DFT results

| crystal | symmetry | case | theory | Ge off-site displacement Δr [angstrom] |
|---|---|---|---|---|
| 4H-SiC | P63mc | Ge on C's site, 4H polytype, hexagonal (h) C site, neutral | r²SCAN | 0.00 |